[r2SCAN] LuBi2O4Cl in P4/mmm: bulk modulus = 80 GPa
[r2SCAN] trigonal Sr₃Ga₃Ge₂NbO₁₄ in No. 150: bulk modulus = 101 GPa
[r2SCAN] hexagonal LaMgAg in No. 189: bulk modulus = 50 GPa
[r2SCAN] hexagonal Ca₃CuGa₃Si₂ in No. 189: bulk modulus = 64 GPa